MgVN2 (R-3m) by DFT-PBEsol (remark: the magnetic order is undecided) -> site magnetic moment (max.) 0.27 μB, saturation magnetization 0.11 T, absolute DOS spin polarization at EF 32 %, E(lowest non-FM order) − E(FM) 1 meV per magnetic atom
LaGeNbSe5 (P-1) by r2SCAN+rVV10 (remark: the magnetic order is undecided) -> site magnetic moment (max.) 0.56 μB, saturation magnetization 0.05 T, absolute DOS spin polarization at EF 60 %, E(lowest non-FM order) − E(FM) 0.0 meV per magnetic atom
CrO2 (Pbcn, no. 60) by r2SCAN+U -> site magnetic moment (max.) 1.97 μB, saturation magnetization 0.83 T, absolute DOS spin polarization at EF 100 %, E(lowest non-FM order) − E(FM) 72.9 meV per magnetic atom [observed: CrO2 (rutile, P42/mnm): saturation magnetisation = 0.647 T (293 K)]
In3O5 (P2_1/c, no. 14) by DFT-r2SCAN (remark: the magnetic order is undecided) -> site magnetic moment (max.) 0.56 μB, saturation magnetization 0.00 T, E(lowest non-FM order) − E(FM) -1 meV per magnetic atom